Simulation summary

| compound | system | functional | remark | result |
|---|---|---|---|---|
| gallium(III) nitride | Va_Ga-Al_Ga pair, charge -2, C1 symmetry, local vibrational mode: the 4th highest of 5 found about its light atoms, in a phonon gap | r²SCAN | - | share of the mode's kinetic energy (on the defect's Al) 0.52; share of the mode's kinetic energy (on an N 1.90 Å from the defect's Al) 0.08; share of the mode's kinetic energy (on a nearby Ga) 0.08; share of the mode's kinetic energy (on an N 1.92 Å from the defect's Al) 0.03; angle of the motion from the c axis (for the defect's Al) 81 degrees |
| nitrogen interstitial in the subsurface region of Ru(10-11) | 1.5 N atoms/nm², most stable site 2.15 to 4.3 Å deep | rev-vdW-DF2 | - | largest displacement of a host atom 0.16 Å; strain energy of the host lattice 0.84 eV |
| a Si vacancy with added 2 H near the interface of amorphous SiO2 on amorphous InGaZnO4 | 1.8 Å into the amorphous SiO2 from interface 1 | HSE | one site in one model; this method missed its lab check | isotropic O-17 hyperfine coupling of the atom with the most spin (charge state +2) -41.0 MHz |
| monoclinic hafnium dioxide | Sc_Hf-Sc_Hf pair, in its lowest form at each charge | HSE | not checked against measurements | change in formation energy at a hydrostatic volume change of -1.5% (charge 0) 3 meV; change in formation energy at a hydrostatic volume change of +1.5% (charge 0) 11 meV; change in formation energy at -2% biaxial strain in the (001) plane (charge 0) 30 meV; change in formation energy at +2% biaxial strain in the (001) plane (charge 0) -76 meV; change in formation energy at -1% strain under uniaxial stress along [100] (charge 0) 28 meV; change in formation energy at +1% strain under uniaxial stress along [100] (charge 0) -27 meV |